DFT results

Crystal	System	Method	Remark	Stable charge state q for EF = EV (Si) [e]	Thermodynamically stable charge state for EF at the Si CBM [e]
threefold-coordinated Si atom with one dangling bond and three Si neighbours, near the interface between Al2O3 and Si(001)	in the silicon layer, 0.6 Å away from interface 2 with Al2O3, bottom (001) face	r2SCAN	one site in one model; shallow levels aren't counted	0.00	-1
an O vacancy near the interface of Hf0.5Zr0.5O2/SiO2 on Si(001)	3.7 Å into the amorphous Hf0.5Zr0.5O2 from interface 3, the second interface of SiO2 with Hf0.5Zr0.5O2, at a site bonded to 2 Hf + 1 Zr	HSE06	one site in one model; shallow levels aren't counted; a lower structure may be missing	2	0.00